DFT results

r2SCAN predicts that N at an interstitial site in cubic diamond (C) (charge 0, C2v symmetry, local vibrational mode: the 2nd highest of 2) has a ν$_{harm}$(¹⁵N) − ν$_{harm}$(¹⁴N) for isotopic substitution of the defect N of -24.6 cm-1.
r2SCAN gives a pair made of a substitutional O impurity at the As site and a substitutional O impurity at the As site in GaAs (charge +2, C2v symmetry, local vibrational mode: the highest of 6, shared by the defect's O and O) a Δω$_{harm}$ (¹⁶O → ¹⁸O at both defect O atoms) of -23.6 cm-1.